Computed values

Within PBE+D3, a nanosheet of Sb2Se2Te (R-3m) (1-layer) is found to have an electron affinity of 4.56 eV.
Within PBEsol+D3, Bi substituting for Te in MgTe (F-43m) (1 in 16) is found to have a total spin magnetic moment of the cell of 0.995 Bohr magnetons and a largest local spin magnetic moment μ_spin of 0.191 Bohr magnetons.
Within GGA-PBE, a (10-11)-oriented Bi-I surface (7.5 Å thick film) is found to have an electronic DOS in a window of about ±0.2 eV centered on the Fermi energy of 0.183 states/eV per atom.
Within GGA-PBEsol, a (10-10)-oriented hcp Pd surface (4.7 Å thick film) is found to have an electronic DOS in a window of about ±0.2 eV centered on the Fermi energy of 1.753 states/eV per atom.
Within SevenNet-l3i5 (machine-learned potential), a (010)-oriented beta-Ag2Te surface (P21/c) (4.5 Å thick film) is found to have a surface energy γ of 0.17 J/m².
Within GGA-PBE, a (110)-oriented ordered Zr0.5Ti0.5C surface (P4/mmm) (6.8 Å thick film) is found to have a surface energy γ of 1.52 J/m².
Within GFN1-xTB (tight binding), NbWS2Se2 (P3m1) is found to have an electronic DOS in a window of about ±0.4 eV centered on the Fermi energy of 0.537 states/eV per atom.
Within PBE+D3(BJ), a nanosheet of SnSSe (P21/m) (layer count 2) is found to have an average distance from each atom to its closest neighbor of 2.631 Å, a thickness between the outermost atoms of 9.198 Å and an average interlayer spacing of 5.963 Å.
Within GGA-PBEsol, Sn on the Ga site in GaP (gallium phosphide) (I-4m2) (12.5% Sn-doped, under +2.4% (001) epitaxial strain) is found to have an a-axis length of 3.936 Å, a c-axis length of 5.397 Å, an average distance from the dopant site to its 4 nearest neighbors of 2.521 Å and a change in cell volume per atom of 1.499 %.
Within GGA-PBE, Si substituting for N (site 1 of 3) in B2NP (Cm) (1 in 8) is found to have a substitution energy E_sub of 1.88 eV.
Within GGA-PBEsol, O on the N site (site 1 of 2) in β-Si3N4 (P63/m) (1-in-16 replacement) (remark: doubtful: it includes the strain energy of another functional's geometry) is found to have a substitution energy E_sub of 1.17 eV.
CoNiSi4 (cobalt nickel silicide) (R-3m) was studied in RPBE, where its electronic DOS in a window of about ±0.4 eV centered on the Fermi energy equals 0.204 states/eV per atom.